Within r2SCAN, a Ge dangling bond (backed by three Si) with N in place of the Ge near the interface of SiO2 on relaxed Si0.75Ge0.25(001) (0.6 Å into the Si0.75Ge0.25 from interface 2) (remark: one site in one model; not checked against measurements) is found to have a passivation reaction energy (negative if exothermic) exchanging atoms with N2 molecules and Ge (Fermi level at mid-gap of Si0.75Ge0.25) of -1.09 eV.